Task: estimate the rev-vdW-DF2 result for SiH$_{2}$Cl* on Ni/Si-terminated NiSi(111).
Answer: d$_{min}$(Si_ads-Si_surf) 2.35 Å, d(Si–H) in the adsorbate 1.49 Å and d(Si–Cl) in the adsorbate 2.09 Å

Task: estimate the spin-polarized r²SCAN+rVV10 on geometries relaxed without spin result for a shorted capacitor of tetragonal (P4mm) BaTiO3 (001) between RuO2-ended SrRuO3(001) electrodes (21 cation planes thick, ending in BaO, cubic perovskite SrRuO3 strained to fit the film, abrupt single-domain model) (remark: the same calculation in r2SCAN+rVV10 missed its lab check; sensitive to spin; a band edge is near the Fermi level in r2SCAN+rVV10, so carriers may spill into the film; includes any change in the interface's bonding).
Answer: Φ$_{n}$(P away from electrode) − Φ$_{n}$(P toward electrode) 0.79 eV

Q: What does PBEsol give for an anatase TiO$_{2}$ supercell of 12 formula units with 2 Ti replaced by In and 1 O vacancy (lowest arrangement found, stress-free, space group P1, the ideal anatase cell's axes a ≤ b) (remark: not checked against measurements; includes local shifts around the defects)?
A: The polar displacement parallel to a averaged over titanium sites is 0.009 Å, the mean polar off-centring of titanium along the b axis is 0.006 Å, the site-averaged Ti polar displacement δ$_{c}$ is 0.014 Å and the ionic polarization P$_{ion}$ (nominal charges) is 2.9 μC/cm².

Q: What does HSE06 (partly with r²SCAN force constants) + T-matrix and Boltzmann transport give for Ca incorporated on the Ga sublattice in wurtzite GaN (charge -1, no free-carrier scattering, 1e20 defects/cm³) (remark: the same calculation in r2SCAN missed its lab check on dopants that give free carriers; the defect's scattering is probably a little low)?
A: The in-plane (⊥ c) lattice thermal conductivity at room temperature is 140 W m⁻¹ K⁻¹ and the c-axis lattice thermal conductivity κ$_{L}$ at room temperature is 129 W m⁻¹ K⁻¹.

Task: estimate the PBEsol result for C interstitial migration in α-quartz GeO$_{2}$ (path: the lowest for long-range travel along one line, charge 0) (remark: a rival form or path lies close; not checked against measurements).
Answer: lowest eigenvalue of the saddle-point elastic dipole tensor relative to the orientation-averaged ground state (positive for lattice expansion) -12.4 eV, second-largest eigenvalue of the migration dipole tensor P$_{sad}$ − ⟨P$_{gs}$⟩, ground state averaged over its orientations, positive sign for dilation 3.5 eV and max. principal value of the migration dipole tensor, transition state minus orientational average of the ground state (> 0 for expansion) 6.0 eV

Task: estimate the one-shot HSE06 on r²SCAN+rVV10 orbitals and geometries result for a free-standing (001) film of 6 cation layers cut from polar orthorhombic (Pca21) HfO2 (polar axis c, 1×2 cell, with 1 × (O²⁻ added on the positive face and O²⁻ taken off on the negative face) per 52 Å² cell) (remark: not checked against measurements; rough, as the bare film leaves this phase).
Answer: per-pair energy of adding charges to the surfaces of the bare film (negative means energetically favourable) 3.222 eV

Task: estimate the r²SCAN with semicore states result for a Zn atom (bonded to 3 O at 1.86 to 1.89 Å) in amorphous In-Ga-Zn oxide (In:Ga:Zn = 2:1:2) (defect-free, quenched sample 1) (remark: such values missed their lab check; a learned potential made the glass).
Answer: ⁶⁷Zn quadrupolar coupling constant C_Q 57.9 MHz

Task: estimate the RPBE + defect scattering theory result for Cl in an interstitial position in AlNi (space group Pm$\bar{3}$m, No. 221) (remark: not checked against measurements).
Answer: residual resistivity per atomic percent in the dilute limit 14.2 μΩ cm per at.%

Q: What does PBE0-D3(BJ)//ωB97X-D3(BJ) give for the gas-phase dissociative electron attachment e⁻ + BCl2(acac) → BCl2 + acac⁻ (acac: acetylacetonato) (remark: not checked against measurements)?
A: The thermochemical threshold at 0 K is 2.95 eV.

Task: estimate the r²SCAN+rVV10 result for the reaction Te (adatom) + As (top layer) → Te (top layer) + As (adatom) (an adatom's exchange into the top layer) on clean InAs(110) surface (1.57 nm² cell) (remark: not checked against measurements).
Answer: E$_{rxn}$ 0.38 eV and reaction energy into the product at the optimal site identified 0.26 eV

Q: What does ωB97X-D3(BJ) give for gaseous Sn(tBu)(NMe2)3⁻ (doublet, anion of: (tert-butyl)tris(dimethylamido)tin)?
A: The zero point energy (ZPE) is 9.912 eV.

Task: estimate the ωB97M-V/SMD//B3LYP-D4 result for the aqueous cleavage of the Hf-O bond of Hf(OH)3-OZr(OH)3 (a cluster model of doped or mixed HfO2) by HF (3 further explicit waters, etchant at 1 mol/L, a path on which the metal first binds the new group) (remark: this method missed its lab check; the change with temperature is unreliable; the metal has fewer neighbors than in many solids, so may react far more easily than its film; the metal may hold too few waters; ωB97M-V's barriers on metals are below measured ones; forms with a further bridge, which can be much lower, were left out).
Answer: largest free energy barrier at 80 °C measured from the reactants or any preceding minimum 80.2 kJ mol⁻¹ and log10(k$_{Eyring}$/s⁻¹) per bond at 80 °C with 1 mol/L etchant 1.0